Calculated properties

Within LDA on r2SCAN+rVV10 geometries, a free-standing (101) film of 12 cation layers cut from non-polar orthorhombic (Pbcn) HfO2 (indexed on a 4.9 × 5.7 × 5.2 Å cell, bare) (remark: not checked against measurements) is found to have a surface energy per unit area (mean of both faces) of 1.78 J m⁻², an energy difference E − E_m (m: bulk monoclinic P21/c phase) of 563.7 meV per cation, a bulk energy of the parent phase with respect to monoclinic P21/c bulk of 184.9 meV per cation and an abs(E_vac(top face) − E_vac(bottom face)) of 0.00 eV.
(La, Al) co-doped Ruddlesden-Popper Sr2TiO4 (2 La on Sr sites and 2 Al on Ti sites per 4 formula units) (lowest arrangement found, stress-free, space group Pmma) was studied in r2SCAN+rVV10 (remark: not checked against measurements), where its average length of the bonds to titanium equals 1.951 angstrom, its shortest Ti bond length equals 1.935 angstrom, its Ti effective coordination number equals 5.9, its maximum displacement of titanium atoms from their ideal sites equals 0.04 angstrom and its maximum displacement of oxygen atoms from their ideal sites equals 0.21 angstrom.
The reaction RuCpEt(CO)2 → Ru(C5H5)Et(CO)* + CO (RuCpEt(CO)2 = dicarbonyl(cyclopentadienyl)(ethyl)ruthenium) on amorphous Al2O3 with 7.2 OH per nm² (1.11 nm² cell, gas at 10 Pa) was studied in transition-state theory on optB88-vdW//r2SCAN+rVV10 (remark: r2SCAN+rVV10 missed its lab check on sticking probabilities; includes a surface proton's move; one patch of a glass that a learned potential made; the slab has a lower form; with estimated vibrations), where its common logarithm of the net per-site reaction rate in s⁻¹ at 150 °C, competition from other reactions ignored equals -13.4, its common logarithm of the net per-site reaction rate in s⁻¹ at 250 °C, competition from other reactions ignored equals -11.2, its common logarithm of the net per-site reaction rate in s⁻¹ at 350 °C, competition from other reactions ignored equals -9.7 and its common logarithm of the net per-site reaction rate in s⁻¹ at 450 °C, competition from other reactions ignored equals -8.6.
Within ωB97M-V//ωB97X-D3(BJ), the gas-phase dissociative electron attachment e⁻ + SiMe2(OMe) → SiMe2 + OCH3⁻ (remark: not checked against measurements) is found to have a thermodynamic energy threshold E_thr at 0 K of 2.13 eV.
An O atom (bonded to O, and to Si of the surface; one of 2 alike) of intact adsorbed O3 on H:Si0.5Ge0.5(100)-(2×1) with both atoms of every dimer singly H-terminated (at a coverage of 0.82/nm²) was studied in r2SCAN+rVV10 (remark: one random arrangement of the alloy; at best metastable, as a reacted form is lower; a bond of the surface opens), where its bonded O–O distance equals 1.47 angstrom, its distance from adsorbate O to the bonded surface Si atom equals 1.70 angstrom and its height above the topmost non-hydrogen atom of the adsorbate-free surface equals 0.7 angstrom.
Within DFT-PBEsol, Bi2Ge3Te6 (space group No. 160) (relaxed using the r2SCAN functional) (remark: without dispersion, so weakly bound layers or chains may lie too far apart; it has a gap, or nearly one, in some functional, so may be no metal) is found to have an areal ballistic conductance for transport normal to the (0001) plane of 0.0402 ×10¹⁵ S/m², an areal ballistic conductance for transport normal to the (10-10) plane of 0.0586 ×10¹⁵ S/m², an areal ballistic conductance for transport normal to the (11-20) plane of 0.0602 ×10¹⁵ S/m² and an areal ballistic conductance for transport normal to the (10-11) plane of 0.0587 ×10¹⁵ S/m².
Within r2SCAN+rVV10, SiCl4 on the bare aluminum (111) surface (molecularly adsorbed at 0.91 per nm²) (remark: at best metastable, as a reacted form is lower in r2SCAN+rVV10) is found to have a minimum nonbonded Cl(ads)···Al(surf) distance of 3.72 angstrom and a largest Δd(Si-Cl) on adsorption of 0.003 angstrom.
the protonolysis reaction BCl3(g) + N2H4(g) → BCl2NHNH2(g) + HCl(g) was studied in transition-state theory with Eckart tunneling on PBE0-D3(BJ)//ωB97X-D3(BJ) (remark: the same calculation in ωB97M-V missed its lab check on rates), where its common logarithm of the high-pressure limiting rate coefficient in cm³ molecule⁻¹ s⁻¹ at 100 °C equals -13.2, its common logarithm of the high-pressure limiting rate coefficient in cm³ molecule⁻¹ s⁻¹ at 200 °C equals -13.3, its common logarithm of the high-pressure limiting rate coefficient in cm³ molecule⁻¹ s⁻¹ at 300 °C equals -13.3 and its common logarithm of the high-pressure limiting rate coefficient in cm³ molecule⁻¹ s⁻¹ at 400 °C equals -13.3.
Within DFT (r2SCAN), a Ga atom (bonded to 4 O; 3.96 Å from the defect) at an O vacancy (charge 0; the missing O was bonded to 3 Ga; nearest metals Ga at 1.6 Å, Ga at 1.7 Å, Ga at 2.4 Å, Ga at 2.8 Å and Ga at 3.2 Å) in amorphous In-Ga-Zn oxide (In:Ga:Zn = 1:4:1) (remark: not checked against measurements; a learned potential made the glass; with the core hole its sign may differ) is found to have an initial-state chemical shift of the Ga 1s binding energy from its mean in the defect-free film of 0.06 eV and an initial-state chemical shift of the Ga 1s XPS binding energy from the same atom's defect-free value of -0.15 eV.
Within rev-vdW-DF2, an ordered monolayer of the phosphonic acid C6H6F9O3P (R-PO(OH)2 → RPO3H* + H*, R = 1H,1H,2H,2H-perfluorohexyl, H* on a surface anion) on bare (111)-oriented Cu2O surface (3.23 molecules/nm², 1 per cell) (remark: a non-stoichiometric surface may be more stable; includes a rearrangement of the surface) is found to have a number of gauche defects in the chains of 0 per cell, an average number of bonds anchoring the adsorbate to the surface of 1 per molecule and an adsorbate–substrate bond distance r(O–Cu) of 1.86 angstrom.
Within r2SCAN-D4//ωB97M-V, the gas-phase reaction Si2H6 → SiH2 + SiH4 (remark: the same calculation in ωB97M-V missed its lab check; the saddle lies below the separated products) is found to have a ΔH‡ (298 K), one step of 170.3 kJ mol⁻¹.
Within harmonic transition-state theory on optB88-vdW//rev-vdW-DF2, AlFI2(ads) → AlI2(ads) + F(ads) on CoAl(110) with mixed Al/Co termination (remark: the same calculation in rev-vdW-DF2 missed its lab check on barriers; a bond is so stretched that an adsorbate may be little more than its pieces; the barrier may be too low, as DFT didn't follow the whole path) is found to have a log10 k_b (s⁻¹ per site, unit coverages) at 300 °C of 6.5.
Within r2SCAN+rVV10, a free-standing (010) film of 6 cation layers cut from polar orthorhombic (Pca21) Hf0.5Zr0.5O2 (polar axis c, Hf and Zr in alternate planes, bare) (remark: not checked against measurements) is found to have a cation layer 1 effective coordination number (layers numbered from the surface, mean of top and bottom) of 5.4, a cation layer 2 effective coordination number (layers numbered from the surface, mean of top and bottom) of 6.8 and a cation layer 3 effective coordination number (layers numbered from the surface, mean of top and bottom) of 6.9.
TiCpCl3 adsorbed on Al-terminated γ-TiAl(110) was studied in detailed balance with unit sticking on rev-vdW-DF2 (remark: this method missed its lab check on binding energies), where its log10 of the desorption rate constant in s⁻¹ at 200 °C equals 7.5, its log10 of the desorption rate constant in s⁻¹ at 300 °C equals 9.1 and its log10 of the desorption rate constant in s⁻¹ at 400 °C equals 10.1.
A Ge-site vacancy neighboring an As dopant on a Ge site in tetragonal germanium(IV) oxide (minimum-energy configuration at every charge state) was studied in DD-r2SCAN (remark: not checked against measurements), where its V_rel (q = -2, E_F = VBM) equals 4.3 Å^3 and its Ω_rel for q = -2 with E_F at the conduction-band minimum equals -12.4 Å^3.
Within rev-vdW-DF2//PBE0-D3(BJ), the gas-phase reaction SiHF3 → SiF2 + HF (remark: not checked against measurements) is found to have a reaction enthalpy at 298 K of 268.3 kJ mol⁻¹.
Within DFT (r2SCAN), an α-In2Se3-type monolayer of In2S3 (at +4% biaxial strain, in a form with sixfold metals and the middle anion moved along a lattice vector, on the polar form's lattice) (remark: not checked against measurements) is found to have an energy relative to the polar form of 119.81 meV per 5-atom cell.
Within HSE06 on r2SCAN geometries, the Al vacancy at the threading edge (a-type) dislocation in aluminium nitride (space group No. 186) (Burgers vector 1/3⟨11-20⟩, line along [0001], glide plane (1-100), core structure: 4 ring, one defect per 10.0 Å of line) (remark: the same calculation in r2SCAN missed its lab check in Si; may include the metastable core's own relaxation) is found to have a defect–dislocation interaction energy, attraction counted as positive, Fermi energy 0.5 eV above the valence band edge of 7.55 eV and a defect–dislocation interaction energy, attraction counted as positive, Fermi energy 3.72 eV above the valence band edge of 4.07 eV.
O_i (intralayer) in free-standing monolayer 2H-MoSe2 was studied in hybrid DFT (HSE06) (remark: not checked against measurements), where its formation energy for charge state q = 0, with O2 gas as the source equals 0.64 eV.
the gas-phase dissociative electron attachment e⁻ + AlEtCl2 → AlEtCl + Cl⁻ was studied in ωB97M-V//ωB97X-D3(BJ) (remark: not checked against measurements), where its thermodynamic energy threshold E_thr at 0 K equals 1.58 eV.
the gas-phase reaction SnCl3(NEt2) → SnHCl3 + EtN=CHMe was studied in ωB97M(2)//PBE0-D3(BJ) (remark: not checked against measurements), where its ΔH‡ (298 K), one step equals 226.1 kJ mol⁻¹.
the surface reaction SiCl2I2* → SiClI2* + Cl* on the Si-terminated PtSi(011) surface (axes b < a < c) was studied in harmonic transition-state theory on r2SCAN+rVV10//rev-vdW-DF2 (remark: the same calculation in rev-vdW-DF2 missed its lab check on barriers; further bonds break past the saddle), where its log10 of the reaction probability per incident gas molecule at 300 °C equals -2.1.
LiSnS2 (space group No. 166) (relaxed using the r2SCAN functional) was studied in PBEsol + Boltzmann transport with a constant mean free path (remark: not checked against measurements; the lattice has imaginary phonons at 295 K in one or more functionals), where its Δρ_⊥/ρ_0 (orbital, averaged over three axes, Bλ = 100 T·nm) equals 0.25 %, its Δρ_⊥/ρ_0 (orbital, averaged over three axes, Bλ = 1000 T·nm) equals 17 %, its orbital LMR at B × MFP = 100 T nm (mean of three axes) equals 0.19 % and its orbital LMR at B × MFP = 1000 T nm (mean of three axes) equals 13 %.
Within DFT (r2SCAN), wurtzite GaN with 8.33% Ca and 8.33% Zr on the cation sublattice ((0001) film, 0% epitaxial strain, one Ga40Ca4Zr4N48 SQS supercell, single-domain state) (remark: not checked against measurements) is found to have an elastic tensor component C11 of 294 GPa, an elastic tensor component C12 of 129 GPa, an elastic tensor component C13 of 106 GPa, an elastic tensor component C33 of 294 GPa and an elastic tensor component C44 of 79 GPa.